According to r2SCAN+rVV10//rev-vdW-DF2, the reaction CH2NH* → CHNH* + H* on Si-terminated ZrSi2(021) (axes c < a < b) (remark: not checked against measurements) has a reaction energy (each species adsorbed separately) of -0.05 eV. According to rev-vdW-DF2, the reaction MoOCl2* → MoOCl* + Cl* on Mo(111) (remark: this method puts whole depositions too far uphill) has a reaction energy (each species adsorbed separately) of -0.14 eV. At the optB88-vdW//rev-vdW-DF2 level, the bond scission of adsorbed Nb(CH₃)₂ that gives Nb(CH₃)* and CH₃* on the Si-terminated (101̄2) surface of NbSi₂ (remark: this method puts whole depositions too far uphill; a bond is so stretched that an adsorbate may be little more than its pieces) shows a reaction energy (each species adsorbed separately) of -0.42 eV. According to r2SCAN+rVV10//rev-vdW-DF2, cyclo[C(C(C)(CH₃))CHCHC(CH)CHCH]* + O* → cyclo[C(C(C)(CH₃))CHCHC(C)CHCH]* + OH* on Ru(101̄1) (remark: not checked against measurements) has a reaction energy (each species adsorbed separately) of 0.38 eV. According to r2SCAN+rVV10//rev-vdW-DF2, the reaction TiCp(NH)Cl2* → Ti(HCl)CpNCl* on N/Ti-terminated TiN(100) (remark: this method puts whole depositions too far uphill) has a reaction energy (each species adsorbed separately) of 2.80 eV. According to rev-vdW-DF2//r2SCAN+rVV10, the etch step *NH + HBr(g) → Br (held as an anion, near the surface but with no covalent bond to it) + *NH-H (HBr splitting its H-Br bond) on AlN(10-10), with one NH2 on each top Al and one H on each top N (surface unit cell of 0.93 nm²) (remark: not checked against measurements; other bonds change too) has a reaction energy (from the separated reactants to the product) of -1.54 eV. At the r2SCAN+rVV10 level, the reaction O-H* + Ru(EtCp)2 → O-Ru(EtCp)* + EtCpH (Ru(EtCp)2 = bis(ethylcyclopentadienyl)ruthenium) at a full inhibitor layer of acetylacetone (enol) (bound by Hacac + OH* → C5H7O2* + H2O; 3.0 per nm²), less one molecule per cell, on hydroxylated monoclinic ZrO2(-111), with 4.5 bridging OH per nm² (1.33 nm² cell) (remark: not checked against measurements; the reference layer relaxed to a lower form) shows a reaction energy (from the separated reactants to the adsorbed products) of 1.11 eV and a reaction energy (from the separated reactants to the separated products) of 1.26 eV. According to optB88-vdW//rev-vdW-DF2, the reaction AlCpI* → Al(Cp)* + I* on Al-terminated γ-TiAl(110) (remark: this method puts whole depositions too far uphill) has a reaction energy (each species adsorbed separately) of 0.13 eV. At the r2SCAN+rVV10//rev-vdW-DF2 level, the reaction Sc(CH3CH(CH2)CH3)Br2* → ScBr2* + CH3CH(CH2)CH3* on Al/Sc-terminated Al3Sc(111) (remark: this method puts whole depositions too far uphill) shows a reaction energy (each species adsorbed separately) of 0.17 eV. At the r2SCAN+rVV10//rev-vdW-DF2 level, scission of chemisorbed SiClOH into adsorbed OH and adsorbed SiCl on CsCl-type RuSi(110) with Ru/Si termination (remark: not checked against measurements) shows a reaction energy (each species adsorbed separately) of 0.85 eV. According to HSE06-D3(BJ)//r2SCAN+rVV10, the reaction OH* → O* + H* (decomposition of an adsorbed fragment; the group's H moves to a surface N atom that is three or more bonds from its site, and its O atom bonds to a surface Ga atom that is two bonds from its site) at two bonded surface atoms (Ga-OH and N-H) on otherwise clean GaN(11-20) (1.14 nm² surface cell) (remark: not checked against measurements) has a reaction energy of 1.37 eV. According to rev-vdW-DF2//r2SCAN+rVV10, the reaction H2 → H* + H* on W(110), with half a layer of O in threefold hollows (2×1) (1.13 nm² cell) (remark: not checked against measurements) has a reaction energy (from the separated reactants to the adsorbed products) of -0.88 eV. At the RPBE//rev-vdW-DF2 level, SiBr₂CH₃_ad → SiBrCH₃_ad + Br_ad on TiSi₂(021) (C49 phase, Si termination, axes b > c > a) (remark: not checked against measurements) shows a reaction energy (each species adsorbed separately) of -0.54 eV. According to rev-vdW-DF2//r2SCAN+rVV10, the reaction O-H* + MoO2Cl2 → O-MoO2Cl* + HCl at a full inhibitor layer of aniline (bound by aniline + OH* → C6H6N* + H2O; 2.7 per nm²) on amorphous MoO₃ with 4.1 OH/nm² (model of the native oxide on Mo) (1.46 nm² surface unit cell) (remark: not checked against measurements; one patch of a glass that a learned potential made) has a reaction energy (from the separated reactants to the adsorbed products) of -0.46 eV and a reaction energy (from the separated reactants to the separated products) of -0.03 eV. At the rev-vdW-DF2 level, Ir(CH₂CHCH₂)* + O* -> Ir* + CH₂CH(CH₂)O* on iridium(211) (remark: this method puts whole depositions too far uphill) shows a reaction energy (each species adsorbed separately) of 1.26 eV. According to optB88-vdW//r2SCAN+rVV10, the reaction O-[C2H5]* + MoCl5 → O-MoCl4* + [C2H5]Cl at a full inhibitor layer of iodoethane (bound by EtI + H* → C2H5* + HI; 4.5 per nm²) on a-Al₂O₃ (7.2 OH/nm²) (1.11 nm² surface unit cell) (remark: not checked against measurements; one patch of a glass that a learned potential made; the slab has a lower form) has a reaction energy (from the separated reactants to the adsorbed products) of -0.91 eV and a reaction energy (from the separated reactants to the separated products) of -1.67 eV. According to rev-vdW-DF2, splitting of chemisorbed Al(CH₃)I into adsorbed Al(CH₃) and an iodine adatom on Al-terminated Al₃Ta(110) (remark: this method puts whole depositions too far uphill) has a reaction energy (each species adsorbed separately) of 0.34 eV. According to rev-vdW-DF2//r2SCAN+rVV10, the reaction SiCl2* → SiCl* + Cl* (decomposition of an adsorbed fragment; the group's Cl moves to a surface Si atom that is bonded to its site) bridging neighbouring atoms of two dimers in one row (Si and Si) on (001)-(2×1) surface of Si, clean away from the reaction site (surface cell area 2.36 nm²) (remark: not checked against measurements; a state with two lone dangling bonds may have a lower, spin-polarized form) has a reaction energy of -0.46 eV. At the optB88-vdW//rev-vdW-DF2 level, the reaction SiCl3CH2CHCH2* → SiCl2CH2CHCH2* + Cl* on Ni-terminated δ-Ni2Si(100) (axes b < a < c) (remark: not checked against measurements) shows a reaction energy (each species adsorbed separately) of -1.11 eV. At the r2SCAN on r2SCAN+rVV10 geometries level, the reaction Si-N + H2 → Si-H + H-N of one molecule with one Si-N bond in amorphous Si3N4 (at one 1.66 Å bond picked for a low transition state and for a low product, with the attacked Si bonded to 4 N, and the leaving N to 2 Si at an angle of 113° to the bond) (remark: the same calculation in r2SCAN+rVV10 missed its lab check on reaction energies; a learned potential made the glass; the attacked bond doesn't fully break) shows a reaction energy (from the free gas and the empty glass, negative if favourable) of -0.26 eV. According to RPBE//rev-vdW-DF2, the surface step CH₃C* + O* → CH₂C* + OH* on the (111) face of rhodium (remark: not checked against measurements) has a reaction energy (each species adsorbed separately) of 0.71 eV. At the optB88-vdW//rev-vdW-DF2 level, AlH₃(N(CH₃)₃)(ads) → AlH₂(N(CH₃)₃)(ads) + H(ads) on NiAl(110) (Al/Ni-terminated) (remark: this method puts whole depositions too far uphill) shows a reaction energy (each species adsorbed separately) of -0.08 eV. At the HSE06-D3(BJ)//r2SCAN+rVV10 with a ωB97M-V cluster correction level, the reaction O-SiHCl2* + H → O-SiCl2* + H2 (hydrogen abstraction by a radical; following O-H* + SiHCl3 → O-SiHCl2* + HCl; the grafted Si is bonded to one O of the surface) on SiO₂(101) (α-cristobalite, 4.9 single silanols/nm²) (1.63 nm² surface cell) (remark: not checked against measurements) shows a reaction energy (from the separated reactants to the separated products) of -0.41 eV, a reaction energy (from the separated reactants to the adsorbed products, before desorption) of -0.49 eV and a desorption energy of the gaseous product of 0.08 eV. According to HSE06-D3(BJ)//r2SCAN+rVV10, the ligand transfer F* + BCl3 → Cl* + BFCl2, which hands Cl to a top Al atom (originally bonded to 6 F; already with 2 Cl in place of as many F) on α-AlF3(01-12) at its sixfold site (1.92 nm² cell) (remark: not checked against measurements; a state may be metastable) has a reaction energy (from the separated reactants to the separated products, in the surface's lowest form found) of 0.52 eV. At the PBE0-D3(BJ) on r2SCAN+rVV10 geometries level, the reaction Si-O + HCl → Si-Cl + H-O of one molecule with one Si-O bond in porous OSG (SiCOH) network of composition Si₂₇C₁₈O₄₅H₅₄ with three Si atoms for every two methyl groups (for one 1.64 Å Si–O bond selected for low transition-state energy, attacked Si coordinated by 3 O and 1 C, leaving O by 2 Si, Si–O–Si angle 133°) (remark: the same calculation in r2SCAN+rVV10 missed its lab check on reaction energies; the glass is a bond-switching model) shows a reaction energy (from the free gas and the empty glass, negative if favourable) of 0.05 eV. At the RPBE//r2SCAN+rVV10 level, the etch step (*Si)SiCl3 + Cl2(g) → *SiCl + SiCl4(g) (Cl2 breaking the last Si-Si back bond; once the site has reacted with 2 Cl2) on Si0.5Ge0.5(100)-(2×1), with one Cl on each dimer atom (1.22 nm² cell) (remark: not checked against measurements; includes the strain of a crowded layer; one random arrangement of the alloy) shows a reaction energy (from the separated reactants to the separated products) of -5.31 eV. According to optB88-vdW//rev-vdW-DF2, the surface step CH₂CHCH₂* + O* → CH₂CCH₂* + OH* on the (111) face of copper (remark: not checked against measurements) has a reaction energy (each species adsorbed separately) of 0.44 eV. At the r2SCAN+rVV10 level, the reaction [C2H3O2]* + Hf(NMe2)4 → NMe2* + [C2H3O2]Hf(NMe2)3 (Hf(NMe2)4 = tetrakis(dimethylamido)hafnium) at a full inhibitor layer of acetic acid (bound by AcOH + OH* → C2H3O2* + H2O; 3.4 per nm²) on amorphous WO₃, OH coverage 4.1 nm⁻² (native WOx model) (1.46 nm² surface unit cell) (remark: not checked against measurements; may be too low, as electrons probably enter the slab's coarsely sampled conduction band; one patch of a glass that a learned potential made) shows a reaction energy (from the separated reactants to the adsorbed products) of -2.13 eV and a reaction energy (from the separated reactants to the separated products) of -0.99 eV. According to optB88-vdW//rev-vdW-DF2, the elementary step AlCl₂* + CoCl₂* → AlCl₃* + CoCl* on Al/Co-terminated CoAl(110) (remark: this method puts whole depositions too far uphill; the program warned about an electronic state) has a reaction energy (each species adsorbed separately) of -0.25 eV. According to RPBE//rev-vdW-DF2, the reaction MoNF4* + H* → MoNF3* + HF* on Mo/N-terminated β-Mo2N(001) (remark: this method puts whole depositions too far uphill) has a reaction energy (each species adsorbed separately) of 0.86 eV. According to r2SCAN+rVV10//rev-vdW-DF2, the reaction RhF* + H* → Rh* + HF* on Si-terminated MnP-type RhSi(011) (axes b < a < c) (remark: this method puts whole depositions too far uphill; a bond is so stretched that an adsorbate may be little more than its pieces) has a reaction energy (each species adsorbed separately) of 0.98 eV. At the HSE06-D3(BJ)//r2SCAN+rVV10 level, the reaction [I]* + HfCp(NMe2)3 → NMe2* + [I]Hf(C5H5)(NMe2)2 (HfCp(NMe2)3 = (cyclopentadienyl)tris(dimethylamido)hafnium) at a full inhibitor layer of iodoethane (bound by EtI → C2H5* + I*; 1.7 per nm²) on a-HfO₂ (6.7 OH/nm²) (1.19 nm² surface unit cell) (remark: not checked against measurements; one patch of a glass that a learned potential made; other bonds change too) shows a reaction energy (from the separated reactants to the separated products) of -0.76 eV.